Formula; Symmetry; Case; Method; Migration barrier for interstitial Cu along the easiest path, by a learned potential [eV]
Ca2HgN2; I4/mmm; ion: Cu, by: interstitial, directions: 1; a learned potential (on structures that it relaxed and DFT didn't); 0.95
NiIn₂O₄; Imma; ion: Cu, by: interstitial, directions: 1; a learned potential (on structures that it relaxed and DFT didn't); 0.516